Task: estimate the HSE06 (partly with r2SCAN force constants) + T-matrix and Boltzmann transport result for palladium incorporated on the carbon sublattice in 4H-carborundum (4H polytype, C(h) site, q = 0, defect concentration 1×10²⁰ cm⁻³) (remark: the same calculation in r2SCAN missed its lab check; from a small supercell, whose images affect the defect strongly).
Answer: phonon thermal conductivity normal to the c-axis at 300 K 145 W/m·K and κph(300 K) along c 131 W/m·K